[DFT-PBEsol] a single Zr adatom on Mo(100): nearest-neighbor Mo distance at the saddle point of the minimum-barrier hop = 2.42 Å, height h at the TS of the most favorable hop, above the top atom of the clean surface = 1.31 Å, net Bader charge at the saddle point of the lowest-energy hopping path = 0.71 e, magnitude of the Hirshfeld atomic spin population N↑ − N↓ of the adatom at the easiest hop's saddle point = 0.00 Bohr magnetons